DFT results

HSE predicts that the Ge-Zn pair (Ge_In–Zn_In) in bixbyite In2O3 (charge +1, spin 1/2, on the In site with 6 O at a mean 2.18 Å and the In site with 6 O at a mean 2.19 Å, about C1 symmetry, nucleus: In with 6 O at 2.16 to 2.26 Å, 2.26 Å from the atom with the most spin) (remark: a lower, rearranged state exists) has an indium-115 quadrupole coupling constant eQV_zz/h of 163 MHz, an EFG asymmetry parameter η of 0.38, a net spin within the atom's Voronoi cell of -0.005 electrons, a PAW-sphere s spin population of the atom of -0.003 electrons and a p-orbital spin population in the atom's PAW sphere of -0.004 electrons.